Calculated properties

one hydrogen atom introduced into the amorphous TiN structure, average over structural realizations
functional: r2SCAN
remark: not checked against measurements; a learned potential made the glass
zero-point correction to the solution energy at the most stable site (from H2 gas): 0.09 eV
zero-point correction to the activation energy of permeation (from H2 gas): 0.02 eV
zero-point correction to the activation energy of diffusion: -0.08 eV

InGaZnO4 (space group P2/m), interstitial O, Ga and Zn ordered in rows, charge -1, spin 1/2, about Cs symmetry, nucleus: In with 6 O at 2.12 to 2.24 Å, 5.96 Å from the atom with the most spin, mean of 2 alike
functional: r2SCAN on HSE06 geometries
remark: this charge is never the stable one; the state is in doubt; the isotropic part lacks core polarization
isotropic ¹¹⁵In hyperfine coupling a: -8.86 MHz
axial ¹¹⁵In hyperfine coupling b (A∥ = a + 2b): 1.14 MHz

Hf(NMe2)4 adsorbed on bare Ta(110), coverage 0.81 per nm², intact
functional: rev-vdW-DF2
remark: the same calculation in r2SCAN+rVV10 missed its lab check
adsorption energy (negative if bound): -2.89 eV

oxygen vacancy in amorphous In–Ga–Zn–O (In:Ga:Zn = 10:1:1), mean across sites, EF at CBM, reservoir ½O2
functional: DD-PBE0
remark: a learned potential made the glass; not checked against measurements; some of its traps are shallow in r2SCAN, and may ionise in a larger cell
formation energy (charge 0): 3.27 eV

reaction Al(CH3CH(CH2)CH3)2(EtCp)* → Al(CH3CH(CH2)CH3)2* + (EtCp)* on Al-terminated RuAl(100)
functional: r2SCAN+rVV10//rev-vdW-DF2
remark: the same calculation in rev-vdW-DF2 missed its lab check; no saddle, and the path may rise further
energy of the proposed path's top above the adsorbed reactant: 0.09 eV
energy of the proposed path's top relative to the gas-phase reactant: -1.78 eV

wurtzite Ga0.75Sc0.25N doped with 4.17% La on the cation sites, zero pressure, one Ga34Sc12La2N48 SQS, single-domain state
functional: r2SCAN+rVV10
clamped-ion piezoelectric constant e33: -0.89 C/m²
internal-strain part of the piezoelectric constant e33: 2.53 C/m²
clamped-ion elastic constant C33: 364 GPa

bare ruthenium(0001), reaction [C2H5S]* + HfCl4 → Cl* + [C2H5S]HfCl3 at a full inhibitor layer of diethyl disulfide (bound by Et2S2 → 2 C2H5S*; 2.5 per nm²), 1.57 nm² supercell, gas pressure 10 Pa
functional: transition-state theory on rev-vdW-DF2//r2SCAN+rVV10
remark: not checked against measurements; no saddle was found; the products lie above the transition state; with estimated vibrations
log10 of the net rate per site in s⁻¹, ignoring competing reactions (150 °C): -8.2
log10 of the net rate per site in s⁻¹, ignoring competing reactions (250 °C): -5.5
log10 of the net rate per site in s⁻¹, ignoring competing reactions (350 °C): -3.7

aq. H2O2 oxidation of Ge(SiH3)(OH)2-SiH3 (Ge-Si bond, SiGe cluster model), reactants plus 2 explicit H2O, etchant conc. 1 M, multistep oxidative route
functional: B3LYP-D4/C-PCM
remark: this method missed its lab check; ωB97M-V's barriers for Ge and SiGe are far above those from measured etch rates
Gibbs energy rise at 25 °C (between the two points that set ωB97M-V's barrier): 68.0 kJ/mol

fcc-Cu(111)/R-3m-CaSi2(11-20) interface, lower crystal first, 12:1 ratio of surface cells, max. strain 1.4%, 1° between close-packed directions of adjacent crystals
functional: PBEsol
remark: the same calculation in r2SCAN missed its lab check; an idealized interface
work of adhesion (between the lower Cu and the upper CaSi2): 2.00 J/m²

gas-phase dissociative electron attachment e⁻ + TaCpCl4 → TaCpCl3 + Cl⁻
functional: r2SCAN-D4//ωB97X-D3(BJ)
remark: not checked against measurements
thermochemical threshold energy at 0 K: -0.17 eV

isolated neutral Br–Br diatomic system, lowest-lying state found, central collision (b = 0), energy in the centre-of-mass frame
functional: scalar-relativistic ωB97M-V
remark: not checked against measurements
distance of closest approach (at 1 eV): 1.845 Å
distance of closest approach (at 3 eV): 1.760 Å
distance of closest approach (at 10 eV): 1.596 Å
distance of closest approach (at 30 eV): 1.383 Å
distance of closest approach (at 100 eV): 1.106 Å
distance of closest approach (at 300 eV): 0.845 Å

cubic strontium titanium oxide (space group #221), Co at an interstitial site (Co_i)
functional: r2SCAN
Bader charge of the Co atom (defect charge +4): 1.44 e
Bader charge of the Co atom (defect charge +3): 1.29 e
Bader charge of the Co atom (defect charge +2): 1.03 e
Bader charge of the Co atom (defect charge +1): 0.72 e